Computed values

Compound & Space group & System & Theory & Remark & Result \\
\hline
monoclinic HfO2 & P21/c & N on O's site next to Ta on Hf's site, charge -1, spin 1/2, on the O site with 4 Hf at a mean 2.20 Å, about C1 symmetry, nucleus: Hf with 6 O at 2.06 to 2.26 Å and 1 N at 2.11 Å, 3.48 Å from the atom with the most spin & HSE06 & hardly checked against measurements for such a metal; the isotropic part lacks core polarization & isotropic component of the ¹⁷⁷Hf hyperfine tensor 20.7 MHz; dipolar ¹⁷⁷Hf hyperfine coupling constant T (A∥ = a$_{iso}$ + 2T) -0.58 MHz \\
cyclo-CCCH$_2$CH$_2$CCHCH$_2$CH adsorption structure on Ir(100) & - & - & RPBE//rev-vdW-DF2 & the same calculation in rev-vdW-DF2 missed its lab check & ΔE$_f$ [CH$_4$(g)/H$_2$(g) reference] 9.31 eV \\
Ge(110), with one H on each top Ge atom & - & etch step (*Ge)(*GeH)2Ge• + CHF3(g) → (*Ge)(*GeH)2GeF + CHF2(g) (the dangling bond taking F from CHF3), 1.36 nm² cell & RPBE//r2SCAN+rVV10 & not checked against measurements & energy of adsorption before reaction (negative = favourable) 0.08 eV; energy of the separated products relative to the separated reactants 0.63 eV; ΔE (separated reactants → adsorbed products) 0.70 eV; E$_{des}$ of the gaseous product -0.07 eV \\
oxygen vacancy (V_O) close to the interface of arsenic-terminated In$_{0.5}$Ga$_{0.5}$As(001) with Al$_2$O$_3$ & - & 5.2 Å into the amorphous Al2O3 from interface 1, the upper As-terminated (001) face of In0.5Ga0.5As against Al2O3, at a site bonded to 3 Al & HSE06 & one site in one model; one charge is only metastable; the glass itself may hold the carrier; not converged with the cell's size; a lower structure may be missing; this method missed its lab check & defect transition level (+2/+1) above E$_V$ of In$_{0.5}$Ga$_{0.5}$As 1.03 eV; depth of the (+2/+1) level below the In$_{0.5}$Ga$_{0.5}$As conduction band minimum -0.51 eV; (+2/+1) charge transition level above the VBM of amorphous Al$_2$O$_3$ 4.89 eV; E$_C$ − E$_t$ (+2/+1, a-Al$_2$O$_3$) 0.54 eV; defect transition level (+2/0) above E$_V$ of In$_{0.5}$Ga$_{0.5}$As 0.92 eV; depth of the (+2/0) level below the In$_{0.5}$Ga$_{0.5}$As conduction band minimum -0.40 eV \\
AlN & - & Si dopant on an Al site next to a C dopant on a N site, charge +1, spin 1/2, about Cs symmetry, nucleus: Si with 3 N at 1.78 Å and 1 C at 1.82 Å, part of the defect, 1.82 Å from the atom with the most spin & DD-PBE0 on HSE06 geometries & - & local spin population from Voronoi analysis 0.005 electrons \\
GaN & - & Mn dopant on a Ga site next to a Be dopant on a Ga site, charge -1, spin 2, about Cs symmetry, nucleus: Ga with 4 N at 1.92 to 1.96 Å, 3.23 Å from the atom with the most spin, mean of 2 alike & HSE06 & - & C$_Q$(⁶⁹Ga) -5.93 MHz; nuclear quadrupole coupling asymmetry η 0.60; local spin population from Voronoi analysis 0.008 electrons; s-projected spin magnetization within the atom's PAW sphere 0.002 electrons; local p-channel spin population (PAW-sphere projection) 0.003 electrons; d-projected spin magnetization within the atom's PAW sphere 0.002 electrons \\
neutral aqueous hydrolysis of Ge(OH)$_3$–OGe(OH)$_3$ (a cluster mimicking GeO$_2$) at the Ge–O bond & - & 2 further explicit waters, in pure water, associative path & LC-ωPBE-D3(BJ)/SMD//B3LYP-D4 & this method missed its lab check & Gibbs free energy of the reactant complex relative to the separated reactants at 25 °C 10.7 kJ mol⁻¹; activation free energy from the separated reactants to the first transition state (Ge–O bond formation) at 25 °C 37.6 kJ mol⁻¹; G$_{rel}$ of the 1st intermediate (adduct, T = 25 °C, referenced to separated reactants) 31.4 kJ mol⁻¹; relative Gibbs energy of the adduct INT2 (25 °C, separated reactants as zero) 63.3 kJ mol⁻¹; relative free energy of the product complex (PC) at 25 °C, with the sum of the isolated reactants set to zero 12.9 kJ mol⁻¹ \\
the reaction WCl6(g) + 6 HI(g) → W(s) + 3 I2(g) + 6 HCl(g) & - & - & RPBE//rev-vdW-DF2 & this method missed its lab check, putting depositions too far uphill & reaction energy (electronic) 0.97 eV; ΔG at 200 °C with each gas at 1 bar -0.24 eV; ΔG at 300 °C with each gas at 1 bar -0.51 eV; ΔG at 400 °C with each gas at 1 bar -0.78 eV \\
H$_2$O$_2$-mediated Sn–O bond scission in the SnO$_2$ model cluster SnF$_3$-OSn(OH)$_3$ in water without cleavage of the etchant's O–O bond & - & 3 further explicit waters, etchant at 1 mol/L, a path on which the metal first binds the new group & LC-ωPBE-D3(BJ)/SMD//B3LYP-D4 & this method missed its lab check; includes the metal's uptake of water; the metal may hold too few waters; forms with a further bridge, which can be much lower, were left out & relative free energy of the product complex (PC) at 25 °C, with the sum of the isolated reactants set to zero -117.0 kJ mol⁻¹ \\
cubic diamond (C) & - & interstitial C next to a substitutional Al impurity, charge -2, spin 1/2, about Cs symmetry & HSE06 & - & total spin population on the Al atoms 0.00 electrons; total spin population on the C atoms 1.00 electrons \\
single Mo adatom on the Al_0.75Cu_0.25 top layer of Al(111) & - & - & r2SCAN+rVV10 & not checked against measurements; the adatom is metastable, as it's lower once it enters or rearranges the surface; it may sink or react before it hops; the adatom is partly embedded, or the surface buckles under it; functionals disagree on its spin; the added element's arrangement is assumed & adatom migration barrier for hopping in the most favorable direction 1.122 eV; adatom–substrate atom exchange barrier 0.000 eV \\
a bilayer of GaSe-type GaInS2 (S-In-Ga-S from the bottom) on SnS2 in AbC CbbC stacking & - & sites lettered from the bottom, anions in capitals, strained to a common lattice & LDA & not checked against measurements & energy relative to AbC AccA stacking 66.82 meV per unit cell; interlayer separation measured between the facing planes of atoms 3.599 angstrom; electrostatic potential difference (vacuum above minus vacuum below) 384.7 mV \\